DFT results

When SiH3(NSi2H6) adsorbed on a full inhibitor layer of aniline (bound by aniline → C6H6N* + ½ H2; 4.5 per nm²), less one molecule per cell, on bare TiN(100) (1.78 nm² cell) is calculated with r2SCAN+rVV10, the shortest distance from the molecule's H to the surface's Ti is 1.84 Å, the shortest distance from the molecule's Si to the surface's N is 2.01 Å, the shortest distance from the molecule's Si to an inhibitor's N is 1.93 Å, the height of the precursor's Si above the undisturbed layer's top heavy atom is -3.7 Å and the net Bader charge of the adsorbed molecule is 0.17 e.